Computed values

PbSnI4 (R-3m), Bi substituting for Sn, 1 in 4 by PBE+D3(BJ) → lattice parameter a 4.573 Å, unit cell dimension c 41.31 Å, mean dopant–neighbour distance over the 6 closest atoms 3.186 Å, change in cell volume per atom 1.081 %
ordered Cd₀.₅Mg₀.₅Al₂O₄ (F-43m) by DFT-PBEsol → density ρ 4.414 g/cc, nearest-neighbor distance averaged over all atoms 1.941 Å, lattice parameter a 8.246 Å, mean bond length at the Al site for 6-fold coordination 1.932 Å
tetragonal zirconium oxide, titanium at the zirconium position, on 1 of 8 sublattice sites by WC → calculated max. energy gap near E_F 3.435 eV, calculated energy gap between occupied and unoccupied states 3.435 eV; vs measured: undoped ZrO2 (tetragonal, P42/nmc): band gap 5.8 eV
orthorhombic nickel monogermanide by WC (remark: doubtful: it includes the strain energy of another functional's geometry) → formation enthalpy -0.4 eV atom⁻¹